Computed values

[hybrid DFT (HSE06)] WMoSe4 [P-6m2]: mean hole mass within the layers in HSE06 = 0.37 mₑ